When Zn2Sb2O7 in C2/m, No. 12 is calculated with PBE0, the computed energy band gap is 4.0 eV.
We ran CAM-B3LYP on Al2CaTe4 in I422, No. 97 (under biaxial strain of +3% in the (110) plane) and found that its computed energy band gap is 4.6 eV.
We ran HSE06 on V2HgZnO7 in C2, No. 5 (ordered, space group C2, 33% unlike pairs) and found that its computed energy band gap is 3.3 eV.
When NbTaLa2O8 in P2, No. 3 is calculated with evGW0@PBEsol, the computed energy band gap is 5.8 eV.
We ran LDA on Zn2Hg2CdS5 in R3m, No. 160 (P = 8 GPa) and found that its computed energy band gap is 0.3 eV.
We ran HSE06 on Sn2Cu3Pd3 in Pmmm, No. 47 (cell parameters taken from Ni3Cu3Sn2) and found that its computed energy band gap is 0.0 eV.
When C2H4Sb4 in Cc, No. 9 is calculated with LDA, the computed energy band gap is 0.9 eV.
When Mo2TiS8 in P-3m1, No. 164 is calculated with B1WC, the computed energy band gap is 0.9 eV.
We ran LDA on Ti6C3S2 in C2/m, No. 12 (under biaxial strain of -1% in the (100) plane) and found that its computed energy band gap is 0.0 eV.
We ran r2SCAN on Pd2NpGe2 in I4/mmm, No. 139 and found that its computed energy band gap is 0.0 eV.
We ran PBEsol on KUCuS3 in Cmcm (+1% uniaxial strain along [001]) and found that its computed energy band gap is 0.0 eV.
When SnLa4Se3 in I4/mmm, No. 139 is calculated with r2SCAN, the computed energy band gap is 0.0 eV.